Simulation summary

When ordered Zr$_{0.25}$Ti$_{0.75}$N (R-3m) (-0.8% equibiaxial strain in (0001)) is calculated with MACE-MPA-0 (machine-learned potential), the energy relative to the unstrained cell is 1.822 meV/atom and the mean in-plane stress, positive in tension is -3.593 GPa.

When an ultrathin sheet of Mg$_{2}$SiSe$_{6}$S (-0.75% in-plane biaxial strain) is calculated with PBE (remark: doubtful: the cells may differ in a second way, such as a distortion that only some of them made, so their differences needn't come from the stated change), the energy relative to the unstrained cell is 27.36 meV/atom and the mean in-plane stress, positive in tension is 1.921 N/m.

We ran PET-MAD-S 1.6+D3(BJ) (machine-learned potential) on an ultrathin sheet of ordered Sb$_{2}$S$_{1.5}$Se$_{1.5}$ (+1% in-plane biaxial strain) and found that its energy relative to the unstrained cell is 1.028 meV/atom and its mean in-plane stress, positive in tension is 0.440 N/m.

When Au$_{2}$CuIn$_{3}$Sn$_{6}$ (P3m1) (+1.6% (0001) biaxial strain, out-of-plane dimension fixed) is calculated with PBEsol (remark: doubtful), the energy relative to the unstrained cell is 4.142 meV/atom.

When gamma-TiAl (P4/mmm) (-1.2% biaxial strain in the (100) plane) is calculated with MACE-MPA-0 (machine-learned potential), the energy relative to the unstrained cell is 3.746 meV/atom and the mean in-plane stress, positive in tension is -3.133 GPa.

We ran rev-vdW-DF2 on ordered W$_{0.5}$Mo$_{0.5}$STe (P-6m2) (+0.8% equibiaxial strain in (10-10)) and found that its energy relative to the unstrained cell is 0.785 meV/atom and its mean in-plane stress, positive in tension is 0.791 GPa.

We ran SevenNet-0 (machine-learned potential) on KBaTi2O6 (P4/mmm) (+0.8% biaxial strain in the (001) plane) and found that its energy relative to the unstrained cell is 1.284 meV/atom and its mean in-plane stress, positive in tension is 1.964 GPa.

We ran PET-OMat-S (machine-learned potential) on ordered CdS$_{0.5}$Te$_{0.5}$ (P-4m2) (+1% equibiaxial strain in (110)) and found that its energy relative to the unstrained cell is 0.766 meV/atom and its mean in-plane stress, positive in tension is 0.398 GPa.

We ran GFN1-xTB (tight binding) on Ru7Co (Amm2) (+0.5% uniaxial strain along [001]) and found that its energy relative to the unstrained cell is 0.361 meV/atom and its uniaxial stress, positive in tension is 1.566 GPa.

When GeSi4 (R3m) (+1.5% uniaxial strain along [11-20]) is calculated with Tersoff (force field), the energy relative to the unstrained cell is 2.037 meV/atom and the uniaxial stress, positive in tension is 2.132 GPa.

We ran PBEsol on MgZn$_{2}$In$_{2}$O$_{6}$ (R3m) (+2.4% (0001) biaxial strain, out-of-plane dimension fixed) and found that its energy relative to the unstrained cell is 14.55 meV/atom and its mean in-plane stress, positive in tension is 7.505 GPa.

When CaZn$_{3}$O$_{4}$ (Amm2) (+1% equibiaxial strain in (010)) is calculated with rigid-ion Morse (force field), the energy relative to the unstrained cell is 1.528 meV/atom and the mean in-plane stress, positive in tension is 1.767 GPa.

When ordered HgS$_{0.6}$Se$_{0.2}$Te$_{0.2}$ (R3m) (-3% equibiaxial strain in (0001)) is calculated with CHGNet 0.3.0 (machine-learned potential), the energy relative to the unstrained cell is 7.015 meV/atom and the mean in-plane stress, positive in tension is -1.246 GPa.

We ran rev-vdW-DF2 on PtPdSe$_{4}$ (P2$_{1}$/c) (under uniaxial strain of +1% in the [001] direction) and found that its energy relative to the unstrained cell is 1.025 meV/atom and its uniaxial stress, positive in tension is 1.539 GPa.

When HfCl$_{4}$ (P2/c) (+1.5% (001) biaxial strain, out-of-plane dimension fixed) is calculated with PET-OMat-S+D3(BJ) (machine-learned potential), the energy relative to the unstrained cell is 0.850 meV/atom and the mean in-plane stress, positive in tension is 0.302 GPa.

When VTiCN (P4/mmm) (+3.6% shear strain between [001] and [110]) is calculated with GFN1-xTB (tight binding), the energy relative to the unstrained cell is 4.275 meV/atom and the shear stress is 4.290 GPa.

When SiGe (Imm2) (-0.75% biaxial strain in the (100) plane) is calculated with PET-OMAD-S (machine-learned potential), the energy relative to the unstrained cell is 1.276 meV/atom and the mean in-plane stress, positive in tension is -1.253 GPa.

We ran PBE on AuSc2NaO4 (C2/m, monoclinic) (-0.8% [100] uniaxial strain) and found that its energy relative to the unstrained cell is 0.523 meV/atom and its uniaxial stress, positive in tension is -1.347 GPa.

When InGaAlP$_{3}$ (P3m1) (+2% (10-10) biaxial strain, out-of-plane dimension fixed) is calculated with PBEsol, the energy relative to the unstrained cell is 9.689 meV/atom and the mean in-plane stress, positive in tension is 3.468 GPa.

We ran PBE on InGa3AlSb5 (Imm2) (-1.2% biaxial strain in the (001) plane) (remark: doubtful) and found that its energy relative to the unstrained cell is 2.142 meV/atom.

When ordered V$_{3}$Sn$_{0.5}$Ge$_{0.5}$ (Pm-3) (-1.5% equibiaxial strain in (001)) is calculated with SevenNet-0 (machine-learned potential), the energy relative to the unstrained cell is 4.049 meV/atom and the mean in-plane stress, positive in tension is -3.217 GPa.

We ran r2SCAN+D3(BJ) on ordered WS$_{0.5}$Se$_{0.5}$Te (P3m1) (+3% equibiaxial strain in (0001)) and found that its energy relative to the unstrained cell is 24.22 meV/atom and its mean in-plane stress, positive in tension is 5.625 GPa.

We ran LDA on ordered Cd$_{0.6}$Hg$_{0.4}$S$_{0.4}$Te$_{0.6}$ (Cm) (+1.5% equibiaxial strain in (001)) and found that its energy relative to the unstrained cell is 1.959 meV/atom and its mean in-plane stress, positive in tension is 0.708 GPa.

We ran revPBE on Laves phase RbBi$_{2}$ (-1% equibiaxial strain in (001)) and found that its energy relative to the unstrained cell is 0.323 meV/atom and its mean in-plane stress, positive in tension is -0.134 GPa.

When cubic SrTiO$_{3}$ (Pm-3m) (under uniaxial strain of -1% in the [110] direction) is calculated with rigid-ion Morse (force field), the energy relative to the unstrained cell is 0.980 meV/atom and the uniaxial stress, positive in tension is -2.617 GPa.

When an ultrathin sheet of TiSe$_{2}$ (-1.2% in-plane biaxial strain) is calculated with PET-OMat-S (machine-learned potential), the energy relative to the unstrained cell is 2.417 meV/atom and the mean in-plane stress, positive in tension is -0.944 N/m.

We ran MEAM (force field) on CrFe$_{2}$ (Fmmm) (+1% (001) biaxial strain, out-of-plane dimension fixed) and found that its energy relative to the unstrained cell is 3.130 meV/atom and its mean in-plane stress, positive in tension is 4.131 GPa.

When an ultrathin sheet of AlB$_{3}$N$_{2}$P$_{2}$ (+3% in-plane biaxial strain) is calculated with PBEsol, the energy relative to the unstrained cell is 23.18 meV/atom and the mean in-plane stress, positive in tension is 6.168 N/m.

When PdAuAg2 (Pmm2) (-3% biaxial strain in the (001) plane, other dimensions held) is calculated with EAM (force field), the energy relative to the unstrained cell is 31.38 meV/atom and the mean in-plane stress, positive in tension is -11.13 GPa.

When an ultrathin sheet of ordered WS$_{1.5}$Se$_{0.5}$ (uniaxial strain of +2% parallel to the shortest primitive vector) is calculated with PET-OMAD-S (machine-learned potential), the energy relative to the unstrained cell is 4.712 meV/atom and the uniaxial stress, positive in tension is 2.514 N/m.

When trigonal Se (P3$_{2}$21) (-0.8% equibiaxial strain in (10-10)) is calculated with vdW-DF-cx, the energy relative to the unstrained cell is 0.706 meV/atom and the mean in-plane stress, positive in tension is -0.545 GPa.

We ran PBE+D3(BJ) on trigonal Te (P3221) (+0.5% uniaxial strain along [1-100]) and found that its energy relative to the unstrained cell is 0.077 meV/atom and its uniaxial stress, positive in tension is 0.144 GPa.